r2SCAN+D3(BJ) gives a sheet of CdI2-type MgI2 (P-3m1) (2 layers) a harmonic mean of the directional hole effective masses of 0.709 m_0.

DFT-r2SCAN gives Mg8SiGe3 (Pm-3m) a harmonic mean of the directional hole effective masses of 0.213 m_0, a Hill-averaged shear modulus G_H of 49.90 GPa, an isotropic Young's modulus in the Voigt–Reuss–Hill (VRH) scheme of 116.0 GPa, a Γ-point frequency of the computational cell's topmost phonon branch of 341.4 cm⁻¹, an enthalpy of mixing ΔH_mix from the Fm-3m end members Mg2Si and Mg2Ge of -0.003 meV/atom and a Poisson's ratio (Voigt–Reuss–Hill average) of 0.162.

GLLB-SC predicts that GeSn2N4 (Pm) (remark: doubtful) has a harmonic mean of the directional hole effective masses of 2.045 m_0.

PW91 gives Li2HCl (No. 166) a harmonic mean of the directional hole effective masses of 0.785 m_0.

PBE+D3(BJ) predicts that a 2D slab of TiHf2S6 (No. 12) (1-layer) has a harmonic mean of the directional hole effective masses of 0.222 m_0.

revTPSS gives BiAgK2 (No. 63) a harmonic mean of the directional hole effective masses of 1.209 m_0.

rev-vdW-DF2 gives HfZrSn2S8 (Pm) a harmonic mean of the directional hole effective masses of 0.559 m_0.

DFT-r2SCAN predicts that Cs3P2Cl9 (No. 164) has a harmonic mean of the directional hole effective masses of 0.958 m_0.